DFT results

Calculations on Sn3Se4Te2 (P-6m2) with rev-vdW-DF2 yield a computed bandgap of 0.00 eV.

With r2SCAN+rVV10, we obtain for SrScNi2Ga2 (P-3m1) a cell volume per atom of 18.9 Å3/atom.